crystal, symmetry, case, method, remark, result, measured
ordered Hf0.5Ti0.5Si, Pmc21, +2.4% axial strain in the [100] direction, CHGNet 0.3.0 (machine-learned potential), -, ΔE vs. the undeformed cell 1.730 meV atom⁻¹; tension-positive uniaxial stress 1.304 GPa, -
AlGaInP3, P63mc, -, r2SCAN, -, mean atomic volume 22.1 A^3/atom, -
A15 Nb3Al, Pm-3n, -, PET-OMat-S (machine-learned potential), -, mean atomic volume 17.7 A^3/atom, -
zinc-blende Si0.5Ge0.5, -, at a pressure of 3 GPa, GW (G0W0@PBEsol), -, calculated Eg (direct) 3.151 eV, -
Cu3Ni, Pm-3m, -, PBE, doubtful, "near-Fermi-level density of states (DOS, window half-width ≈ 0.2 eV) 0.559 states/eV per atom; average band velocity magnitude at EF 4.191 10⁵ m/s", -
MgZnSn2O6, R3, -, SevenNet-0 (machine-learned potential), -, G_Hill 51.07 GPa; VRH-averaged elastic modulus E 136.9 GPa; elastic constant C11 254.8 GPa; elastic constant C12 124.8 GPa; elastic constant C13 89.01 GPa; elastic constant C33 194.2 GPa, -
Fe2Co2Ni, C2/m, -, SevenNet-0 (machine-learned potential), -, mean atomic volume 11.1 A^3/atom, -
NiPtMo2, Pmmm, fixed Fe2PtNi cell, r2SCAN, -, "near-Fermi-level density of states (DOS, window half-width ≈ 0.2 eV) 0.742 states/eV per atom; average band velocity magnitude at EF 3.844 10⁵ m/s", -
ordered Zr0.5Ti0.5Se2, -, "atomically thin sheet, in-plane strain: -0.8%, biaxial", LDA, doubtful: it includes the strain energy of another functional's geometry, ΔE vs. the undeformed cell -6.989 meV atom⁻¹, -
Sc2Ge2Se2S3, P3m1, under biaxial strain of -1% in the (0001) plane, r²SCAN+rVV10, -, mean atomic volume 21.4 A^3/atom, -
TiMoCN, P3m1, on the lattice of ZrMoCN, TPSS, -, calculated band gap Eg 0.00 eV, -
hexagonal iron selenide, P63/mmc, -, PBE, -, frequency of the lowest Γ-point optical mode (negative values denote imaginary frequencies) 105.0 1/cm, -
FeGeSi, Ima2, +3.6% shear strain between [001] and [100], PBEsol, -, magnetic moment 0.36 μ_B/atom, -
Ag2Y, I4/mmm, "+0.75% shear, axes [110] and [001]", MACE-MPA-0 (machine-learned potential), -, ΔE vs. the undeformed cell 0.126 meV atom⁻¹; shear stress component 0.245 GPa, -
ordered In0.5Al0.5P, P-4m2, under biaxial strain of -0.5% in the (001) plane, GFN1-xTB (tight binding), -, mean atomic volume 23.7 A^3/atom, -
ReV2NbZr2, C2/m, under biaxial strain of +3% in the (010) plane, PET-MAD-S 1.6 (machine-learned potential), -, mean atomic volume 18.2 A^3/atom, -
aluminum arsenate (AlAsO4), I-4, -, LDA, -, enthalpy of formation -2.09 eV atom⁻¹, AlAsO4 (P3121): formation enthalpy -1431.1 kJ/mol (298.15 K)
BiSbSe2Te, -, "atomically thin sheet, +4% uniaxial strain along the shortest lattice vector, other dimensions fixed", PBEsol, -, electron affinity (EA) 5.05 eV, -
ordered Hf0.25Zr0.75O2, P-4m2, -2% axial strain in the [110] direction, HSE06@PBE, -, calculated Eg (direct) 6.181 eV, -
Fe2Mn, Fmmm, under biaxial strain of -0.8% in the (010) plane, PET-OMat-S (machine-learned potential), -, ΔE vs. the undeformed cell 1.473 meV atom⁻¹; average in-plane stress (tensile positive) -2.723 GPa, -
MoTaAs2Cl2, Cm, -, PBE+D3(BJ), -, enthalpy of formation -0.44 eV atom⁻¹, -
SnLi2BaSe4, I-42m, -, PBE, -, mean atomic volume 27.9 A^3/atom, -
NaSr2SiI, P4mm, -2% uniaxial strain along [001], r2SCAN, -, mean atomic volume 42.7 A^3/atom, -
La438 (La4Ni3O8), I4/mmm, -, PBE, doubtful, magnetic moment 0.12 μ_B/atom, -